[hybrid DFT (HSE06)] WVO₄ (P4̄2₁m, No. 113), (001) face, 11.1 Å thick layer: total magnetic moment per atom = 0.3 Bohr magnetons per atom
[optB86b-vdW+U] EuRu₂Si₂ (I4/mmm, No. 139): total magnetic moment per atom = 1.4 Bohr magnetons per atom